Simulation summary

CaGa$_{2}$Se$_{2}$Te$_{2}$ (space group Cccm), +3.6% biaxial strain in the (001) plane; GGA-PBEsol; calculated min. direct gap 1.004 eV
Sr$_{2}$CaBr$_{6}$ (space group C2/m), +1.5% uniaxial strain along [001]; rMGGAC; calculated min. direct gap 5.672 eV
GaAl5P5As (space group P3m1), -3.6% biaxial strain in the (0001) plane; vdW-DF3-opt1; calculated min. direct gap 1.950 eV
In$_{2}$Al$_{4}$As$_{5}$P (space group P3m1); HSE06 hybrid DFT; calculated min. direct gap 1.755 eV; reciprocal of the direction-averaged inverse hole effective mass 0.267 m_0